Relaxed structures from a DFT study of interstitial He at the Lomer edge dislocation in Si (Fd-3m)

They can include metastable forms and reference structures, such as a clean host or a free molecule. Learned potentials proposed many of the starting structures, and made any amorphous part.

The defect in the dipole's cell (HeSi560), relaxed in r2SCAN:
561
Lattice="19.118 -19.3038 -1.9265 19.1181 19.3038 1.9234 0 0 15.3992" pbc="T T T"
Si 19.199 -17.249 -0.001
Si 21.215 -15.867 -0.002
Si 17.39 -15.841 -0.001
Si 15.893 -11.679 -0.001
Si 19.628 -11.74 -0.002
Si 23.468 -11.734 -0.002
Si 12.126 -11.554 -0.001
Si 25.448 -10.371 -0.003
Si 10.194 -10.29 -0.001
Si 14.05 -10.292 -0.001
Si 17.783 -10.318 -0.002
Si 21.551 -10.345 -0.003
Si 8.273 -6.472 -0.001
Si 12.114 -6.471 -0.001
Si 15.824 -6.309 -0.001
Si 19.527 -6.194 -0.002
Si 23.392 -6.165 -0.001
Si 27.353 -6.061 0.038
Si 31.282 -6.036 0.002
Si 10.193 -5.238 -0.001
Si 6.49 -5.022 0
Si 13.897 -5.022 -0.001
Si 17.575 -4.814 -0.002
Si 21.39 -4.805 -0.002
Si 25.279 -4.737 0.006
Si 33.342 -4.739 -0.001
Si 29.328 -4.571 0.011
Si 9.002 -1.245 -0.001
Si 11.384 -1.245 0
Si 5.411 -0.766 0
Si 14.974 -0.764 -0.001
Si 1.54 -0.709 0
Si 18.845 -0.708 -0.001
Si 22.715 -0.66 0.002
Si 35.905 -0.665 -0.003
Si 26.658 -0.53 0.003
Si 31.966 -0.538 0.001
Si 18.849 -18.592 1.924
Si 17.579 -14.485 1.923
Si 21.394 -14.497 1.923
Si 19.531 -13.107 1.923
Si 23.395 -13.137 1.922
Si 15.826 -12.991 1.924
Si 10.194 -9.01 1.924
Si 14.05 -9.008 1.924
Si 17.782 -8.983 1.924
Si 21.55 -8.956 1.923
Si 25.444 -8.941 1.927
Si 29.318 -8.934 1.927
Si 8.262 -7.746 1.924
Si 12.125 -7.746 1.924
Si 15.893 -7.621 1.924
Si 19.626 -7.561 1.923
Si 23.468 -7.57 1.923
Si 27.376 -7.503 1.944
Si 10.193 -3.992 1.924
Si 6.583 -3.722 1.924
Si 13.804 -3.721 1.924
Si 17.387 -3.459 1.923
Si 21.213 -3.434 1.923
Si 25.157 -3.337 1.926
Si 33.465 -3.34 1.923
Si 29.319 -3.106 1.926
Si 8.505 -2.478 1.924
Si 11.882 -2.478 1.924
Si 4.986 -2.098 1.925
Si 15.4 -2.097 1.923
Si 19.195 -2.052 1.924
Si 23.052 -2.016 1.925
Si 35.571 -2.019 1.922
Si 27.056 -1.891 1.921
Si 31.571 -1.89 1.924
Si 7.938 1.895 1.924
Si 12.448 1.895 1.924
Si 3.938 2.021 1.925
Si 16.449 2.022 1.924
Si 20.306 2.058 1.925
Si 24.102 2.103 1.925
Si 34.522 2.103 1.923
Si 27.625 2.485 1.924
Si 31.001 2.481 1.923
Si 10.193 3.11 1.924
Si 6.043 3.342 1.924
Si 14.343 3.342 1.924
Si 18.289 3.439 1.924
Si 22.115 3.464 1.925
Si 25.7 3.725 1.924
Si 32.924 3.725 1.923
Si 29.314 3.997 1.924
Si 8.257 7.482 1.924
Si 12.131 7.482 1.924
Si 16.037 7.57 1.924
Si 19.879 7.564 1.924
Si 23.613 7.625 1.923
Si 27.38 7.749 1.923
Si 10.195 8.925 1.924
Si 14.057 8.935 1.924
Si 17.955 8.957 1.924
Si 21.723 8.986 1.923
Si 25.456 9.011 1.923
Si 23.681 12.994 1.923
Si 16.114 13.137 1.925
Si 19.977 13.109 1.924
Si 18.114 14.498 1.924
Si 21.929 14.488 1.924
Si 19.198 -17.249 3.848
Si 21.215 -15.868 3.847
Si 17.39 -15.841 3.848
Si 15.893 -11.679 3.849
Si 19.627 -11.74 3.848
Si 23.466 -11.736 3.849
Si 12.127 -11.553 3.849
Si 10.194 -10.29 3.849
Si 14.05 -10.291 3.849
Si 17.783 -10.318 3.849
Si 21.55 -10.347 3.848
Si 8.273 -6.472 3.849
Si 12.114 -6.471 3.849
Si 15.825 -6.309 3.848
Si 19.529 -6.194 3.848
Si 23.396 -6.166 3.848
Si 31.275 -6.035 3.848
Si 10.193 -5.238 3.849
Si 6.49 -5.023 3.849
Si 13.897 -5.022 3.849
Si 17.577 -4.815 3.848
Si 21.393 -4.806 3.848
Si 25.287 -4.738 3.848
Si 33.338 -4.739 3.848
Si 29.313 -4.571 3.848
Si 9.002 -1.245 3.849
Si 11.384 -1.245 3.849
Si 5.41 -0.766 3.85
Si 14.975 -0.764 3.848
Si 1.54 -0.709 3.85
Si 18.847 -0.708 3.849
Si 22.72 -0.664 3.849
Si 35.904 -0.665 3.847
Si 26.664 -0.542 3.847
Si 31.963 -0.54 3.848
Si 7.545 0.544 3.849
Si 12.841 0.545 3.849
Si 3.603 0.668 3.85
Si 16.783 0.669 3.848
Si 20.655 0.713 3.849
Si 24.529 0.768 3.848
Si 34.097 0.769 3.847
Si 28.121 1.248 3.847
Si 30.504 1.248 3.848
Si 10.194 4.571 3.849
Si 6.169 4.74 3.849
Si 14.218 4.739 3.849
Si 18.111 4.809 3.849
Si 21.927 4.819 3.849
Si 25.608 5.026 3.848
Si 33.016 5.026 3.847
Si 29.313 5.242 3.849
Si 8.231 6.034 3.849
Si 12.156 6.034 3.849
Si 16.109 6.168 3.849
Si 19.975 6.197 3.849
Si 23.68 6.313 3.848
Si 27.391 6.475 3.848
Si 31.234 6.476 3.847
Si 17.956 10.347 3.849
Si 21.724 10.321 3.848
Si 25.456 10.295 3.848
Si 16.038 11.734 3.85
Si 19.879 11.742 3.849
Si 23.613 11.682 3.848
Si 22.118 15.844 3.849
Si 18.292 15.869 3.849
Si 20.309 17.251 3.848
Si 25.446 -10.374 3.85
Si 27.35 -6.035 3.852
Si 14.059 10.368 3.85
Si 12.134 11.819 3.851
Si 18.849 -18.593 5.773
Si 17.578 -14.485 5.773
Si 21.393 -14.498 5.773
Si 19.53 -13.108 5.773
Si 23.393 -13.139 5.772
Si 15.826 -12.992 5.774
Si 10.194 -9.01 5.774
Si 14.05 -9.008 5.774
Si 17.782 -8.983 5.773
Si 21.55 -8.955 5.772
Si 25.448 -8.935 5.772
Si 29.313 -8.928 5.772
Si 8.262 -7.746 5.774
Si 12.126 -7.746 5.774
Si 15.893 -7.621 5.774
Si 19.627 -7.561 5.773
Si 23.468 -7.569 5.772
Si 27.375 -7.484 5.772
Si 10.193 -3.992 5.774
Si 6.583 -3.722 5.774
Si 13.804 -3.721 5.774
Si 17.388 -3.459 5.773
Si 21.215 -3.435 5.772
Si 25.162 -3.34 5.772
Si 33.463 -3.341 5.773
Si 29.313 -3.109 5.772
Si 8.505 -2.478 5.774
Si 11.882 -2.478 5.774
Si 4.986 -2.099 5.774
Si 15.4 -2.097 5.773
Si 19.197 -2.052 5.773
Si 23.055 -2.019 5.773
Si 35.569 -2.019 5.772
Si 27.057 -1.892 5.772
Si 31.569 -1.892 5.772
Si 7.939 1.894 5.774
Si 12.448 1.894 5.774
Si 3.937 2.021 5.774
Si 16.45 2.021 5.773
Si 20.307 2.057 5.773
Si 24.105 2.101 5.773
Si 34.521 2.102 5.771
Si 27.624 2.481 5.771
Si 31.002 2.481 5.773
Si 10.193 3.109 5.774
Si 6.043 3.342 5.774
Si 14.344 3.341 5.774
Si 18.29 3.438 5.773
Si 22.117 3.462 5.774
Si 25.701 3.724 5.773
Si 32.924 3.725 5.772
Si 29.313 3.995 5.772
Si 8.257 7.481 5.775
Si 12.133 7.48 5.775
Si 16.038 7.569 5.774
Si 19.879 7.564 5.774
Si 23.613 7.625 5.773
Si 27.38 7.749 5.773
Si 10.197 8.921 5.777
Si 14.058 8.933 5.775
Si 17.955 8.957 5.774
Si 21.723 8.986 5.773
Si 25.456 9.012 5.773
Si 23.68 12.994 5.773
Si 16.111 13.137 5.774
Si 19.976 13.109 5.774
Si 18.112 14.498 5.774
Si 21.928 14.488 5.773
Si 19.198 -17.249 7.698
Si 21.215 -15.868 7.698
Si 17.39 -15.841 7.698
Si 15.893 -11.679 7.699
Si 19.627 -11.74 7.697
Si 23.466 -11.737 7.696
Si 12.126 -11.554 7.698
Si 25.446 -10.375 7.694
Si 10.194 -10.29 7.699
Si 14.05 -10.292 7.698
Si 17.782 -10.319 7.698
Si 21.55 -10.347 7.697
Si 8.273 -6.472 7.699
Si 12.115 -6.471 7.699
Si 15.825 -6.309 7.698
Si 19.529 -6.194 7.697
Si 23.396 -6.166 7.697
Si 27.35 -6.035 7.693
Si 31.276 -6.035 7.697
Si 10.193 -5.238 7.699
Si 6.49 -5.023 7.699
Si 13.897 -5.022 7.699
Si 17.577 -4.815 7.698
Si 21.393 -4.806 7.697
Si 25.287 -4.739 7.696
Si 33.338 -4.739 7.697
Si 29.313 -4.571 7.696
Si 9.002 -1.245 7.699
Si 11.384 -1.245 7.699
Si 5.41 -0.766 7.699
Si 14.975 -0.764 7.698
Si 1.54 -0.709 7.699
Si 18.847 -0.709 7.698
Si 22.72 -0.664 7.696
Si 35.904 -0.665 7.696
Si 26.664 -0.542 7.698
Si 31.963 -0.54 7.696
Si 7.545 0.544 7.699
Si 12.841 0.544 7.699
Si 3.603 0.667 7.699
Si 16.783 0.668 7.698
Si 20.655 0.713 7.697
Si 24.528 0.768 7.698
Si 34.098 0.769 7.696
Si 28.122 1.248 7.696
Si 30.504 1.248 7.698
Si 10.194 4.57 7.699
Si 6.169 4.739 7.699
Si 14.219 4.738 7.699
Si 18.111 4.808 7.698
Si 21.928 4.819 7.698
Si 25.608 5.026 7.697
Si 33.016 5.026 7.697
Si 29.313 5.242 7.696
Si 8.232 6.032 7.699
Si 12.157 6.031 7.699
Si 16.11 6.167 7.699
Si 19.975 6.197 7.698
Si 23.68 6.313 7.697
Si 27.392 6.474 7.697
Si 31.234 6.476 7.696
Si 17.956 10.348 7.699
Si 21.723 10.321 7.698
Si 25.456 10.295 7.698
Si 14.058 10.369 7.699
Si 16.038 11.734 7.699
Si 19.879 11.742 7.698
Si 23.613 11.682 7.698
Si 12.132 11.82 7.699
Si 22.117 15.844 7.698
Si 18.292 15.869 7.699
Si 20.309 17.251 7.698
Si 18.85 -18.592 9.623
Si 17.579 -14.485 9.623
Si 21.394 -14.497 9.622
Si 19.531 -13.107 9.623
Si 23.395 -13.137 9.622
Si 15.826 -12.992 9.623
Si 10.194 -9.01 9.624
Si 14.049 -9.008 9.623
Si 17.782 -8.983 9.623
Si 21.55 -8.956 9.621
Si 25.444 -8.942 9.618
Si 29.318 -8.934 9.618
Si 8.262 -7.746 9.624
Si 12.125 -7.746 9.623
Si 15.893 -7.622 9.623
Si 19.626 -7.561 9.622
Si 23.467 -7.57 9.621
Si 27.376 -7.503 9.6
Si 10.193 -3.992 9.624
Si 6.583 -3.722 9.624
Si 13.804 -3.721 9.623
Si 17.387 -3.459 9.622
Si 21.213 -3.434 9.622
Si 25.157 -3.337 9.618
Si 33.465 -3.34 9.622
Si 29.318 -3.105 9.617
Si 8.505 -2.478 9.623
Si 11.882 -2.478 9.624
Si 4.986 -2.099 9.624
Si 15.4 -2.097 9.623
Si 19.195 -2.052 9.623
Si 23.051 -2.016 9.62
Si 35.57 -2.019 9.621
Si 27.055 -1.891 9.623
Si 31.571 -1.89 9.62
Si 7.938 1.894 9.624
Si 12.448 1.894 9.624
Si 3.937 2.021 9.624
Si 16.45 2.022 9.623
Si 20.306 2.057 9.622
Si 24.102 2.104 9.621
Si 34.522 2.102 9.621
Si 27.625 2.485 9.619
Si 31.001 2.481 9.622
Si 10.193 3.109 9.624
Si 6.043 3.342 9.624
Si 14.343 3.341 9.624
Si 18.289 3.438 9.623
Si 22.115 3.464 9.622
Si 25.7 3.725 9.622
Si 32.924 3.725 9.622
Si 29.314 3.997 9.621
Si 8.257 7.481 9.623
Si 12.133 7.479 9.622
Si 16.038 7.569 9.623
Si 19.879 7.564 9.623
Si 23.613 7.625 9.622
Si 27.381 7.749 9.622
Si 10.197 8.921 9.621
Si 14.058 8.933 9.623
Si 17.955 8.957 9.624
Si 21.723 8.986 9.623
Si 25.456 9.011 9.623
Si 23.681 12.994 9.623
Si 16.111 13.137 9.624
Si 19.976 13.109 9.623
Si 18.112 14.498 9.623
Si 21.928 14.488 9.623
Si 19.198 -17.249 11.548
Si 21.215 -15.867 11.547
Si 17.39 -15.841 11.548
Si 15.893 -11.679 11.548
Si 19.628 -11.74 11.547
Si 23.468 -11.734 11.547
Si 12.126 -11.554 11.548
Si 25.448 -10.371 11.547
Si 10.194 -10.29 11.549
Si 14.05 -10.292 11.548
Si 17.783 -10.319 11.548
Si 21.551 -10.346 11.547
Si 8.273 -6.472 11.549
Si 12.114 -6.471 11.548
Si 15.825 -6.309 11.548
Si 19.527 -6.194 11.547
Si 23.392 -6.165 11.545
Si 27.353 -6.061 11.504
Si 31.282 -6.036 11.543
Si 10.193 -5.238 11.549
Si 6.49 -5.023 11.549
Si 13.897 -5.022 11.548
Si 17.575 -4.814 11.547
Si 21.39 -4.805 11.547
Si 25.279 -4.736 11.537
Si 33.342 -4.739 11.546
Si 29.328 -4.571 11.532
Si 9.002 -1.245 11.548
Si 11.384 -1.245 11.549
Si 5.411 -0.766 11.549
Si 14.974 -0.764 11.548
Si 1.54 -0.709 11.549
Si 18.845 -0.708 11.547
Si 22.715 -0.66 11.544
Si 35.904 -0.665 11.546
Si 26.657 -0.53 11.542
Si 31.966 -0.538 11.544
Si 7.545 0.544 11.549
Si 12.84 0.545 11.549
Si 3.604 0.668 11.549
Si 16.782 0.669 11.548
Si 20.652 0.715 11.546
Si 24.523 0.773 11.546
Si 34.099 0.77 11.545
Si 30.503 1.248 11.547
Si 28.121 1.253 11.544
Si 10.194 4.571 11.548
Si 6.169 4.74 11.548
Si 14.218 4.739 11.549
Si 18.111 4.809 11.548
Si 21.927 4.819 11.548
Si 25.608 5.026 11.547
Si 33.016 5.025 11.547
Si 29.313 5.241 11.547
Si 8.231 6.034 11.549
Si 12.156 6.034 11.548
Si 16.109 6.168 11.549
Si 19.975 6.197 11.548
Si 23.68 6.312 11.547
Si 27.391 6.474 11.547
Si 31.234 6.475 11.546
Si 17.956 10.347 11.548
Si 21.724 10.321 11.548
Si 25.456 10.295 11.548
Si 14.06 10.368 11.547
Si 16.039 11.734 11.548
Si 19.879 11.742 11.548
Si 23.613 11.682 11.548
Si 12.134 11.818 11.546
Si 22.118 15.844 11.548
Si 18.292 15.869 11.548
Si 20.309 17.251 11.548
Si 18.85 -18.592 13.473
Si 17.579 -14.485 13.473
Si 21.394 -14.496 13.472
Si 19.531 -13.107 13.472
Si 23.395 -13.136 13.472
Si 15.826 -12.992 13.473
Si 10.194 -9.011 13.474
Si 14.05 -9.008 13.473
Si 17.782 -8.983 13.473
Si 21.551 -8.954 13.472
Si 25.45 -8.935 13.472
Si 29.312 -8.929 13.472
Si 8.262 -7.746 13.474
Si 12.125 -7.746 13.473
Si 15.893 -7.621 13.473
Si 19.626 -7.561 13.472
Si 23.47 -7.567 13.472
Si 27.377 -7.486 13.471
He 27.31 -4.58 13.469
Si 10.193 -3.992 13.474
Si 6.583 -3.722 13.474
Si 13.803 -3.721 13.473
Si 17.383 -3.459 13.472
Si 21.204 -3.435 13.472
Si 25.128 -3.315 13.471
Si 33.471 -3.342 13.472
Si 29.352 -3.088 13.471
Si 8.505 -2.478 13.473
Si 11.881 -2.478 13.474
Si 4.987 -2.098 13.474
Si 15.398 -2.097 13.473
Si 19.19 -2.051 13.473
Si 23.034 -2.008 13.473
Si 35.573 -2.019 13.472
Si 27.041 -1.862 13.472
Si 31.585 -1.885 13.472
Si 7.939 1.895 13.474
Si 12.448 1.895 13.474
Si 3.938 2.021 13.474
Si 16.449 2.022 13.473
Si 20.306 2.057 13.473
Si 24.102 2.104 13.473
Si 34.521 2.102 13.471
Si 27.623 2.483 13.471
Si 31.001 2.481 13.473
Si 10.193 3.11 13.474
Si 6.043 3.342 13.474
Si 14.342 3.342 13.474
Si 18.289 3.439 13.473
Si 22.115 3.464 13.473
Si 25.7 3.725 13.473
Si 32.923 3.724 13.472
Si 29.313 3.996 13.472
Si 8.257 7.482 13.473
Si 12.132 7.482 13.473
Si 16.037 7.57 13.474
Si 19.879 7.564 13.473
Si 23.613 7.625 13.472
Si 27.381 7.749 13.472
Si 10.195 8.924 13.473
Si 14.057 8.934 13.474
Si 17.955 8.957 13.473
Si 21.723 8.986 13.473
Si 25.456 9.011 13.473
Si 23.681 12.994 13.472
Si 16.114 13.137 13.473
Si 19.977 13.109 13.473
Si 18.114 14.498 13.473
Si 21.929 14.488 13.473
Si 7.545 0.544 15.399
Si 12.84 0.545 15.398
Si 3.604 0.668 15.399
Si 16.782 0.669 15.398
Si 20.652 0.715 15.399
Si 24.523 0.773 15.399
Si 34.099 0.77 15.398
Si 30.504 1.248 15.398
Si 28.121 1.253 15.399
Si 10.194 4.571 15.398
Si 6.169 4.74 15.398
Si 14.218 4.74 15.399
Si 18.111 4.809 15.398
Si 21.927 4.819 15.398
Si 25.608 5.026 15.398
Si 33.016 5.025 15.397
Si 29.313 5.241 15.397
Si 8.232 6.035 15.398
Si 12.156 6.034 15.398
Si 16.109 6.168 15.399
Si 19.975 6.197 15.398
Si 23.68 6.312 15.397
Si 27.392 6.474 15.397
Si 31.234 6.475 15.396
Si 17.956 10.348 15.399
Si 21.724 10.321 15.398
Si 25.457 10.295 15.398
Si 14.058 10.371 15.398
Si 16.038 11.735 15.399
Si 19.879 11.742 15.398
Si 23.613 11.682 15.397
Si 12.131 11.822 15.399
Si 22.119 15.844 15.398
Si 18.295 15.868 15.398
Si 20.31 17.251 15.398
